calcium technetium nitride (CaTcN₂) (space group I4̄2d) by r²SCAN -> formation energy -0.54 eV/atom
copper iron ruthenium oxide (Cu₁₂Fe₁₇RuO₄₀) (space group C2/m) by r²SCAN -> formation energy -1.31 eV/atom
Mg3MnV2O6 (space group P2/m) by r2SCAN+U -> formation energy -2.55 eV/atom
intermetallic VCu (space group P4/nmm) by r²SCAN -> formation energy 0.01 eV/atom
iron oxide (Fe₂O₃) (space group C2/m) by HSE -> formation energy -1.73 eV/atom [experiment: Fe2O3 (haematite, R-3c): formation enthalpy = -824.2 kJ/mol (298.15 K)]
PtN2 (space group Pa-3) by r²SCAN -> formation energy 0.35 eV/atom
copper cobalt fluoride (CuCoF₃) (space group P1̄) by r2SCAN+U -> formation energy -1.93 eV/atom
trigonal Mg₃As₂ by r²SCAN -> formation energy -0.76 eV/atom [experiment: Mg3As2 (phase not stated): formation enthalpy = -440 kJ/mol (298 K, Knudsen effusion mass spectrometry)]